Computed values

crystal	system	theory	remark	N 1s binding energy (referenced to the Fermi level, calibrated to one measured line) [eV]
clean NiSi(010) (Pnma setting, b the shortest axis)	N atom (in C8H24N4Ta; bonded to 2 C and Ta; one of 2 alike) of reacted Ta(NMe2)5 (split into C8H24N4Ta (on Ni and Si) and C2H6N (on Ni and Si)), at a coverage of 0.44/nm²	RPBE ΔSCF on r2SCAN+rVV10 geometries	its lab check passed, but had no case like this; the thin slab distorts; the surface is metastable, as it has a lower form; other products may be lower; a charge-transfer final state, so the main line may lie higher	398.53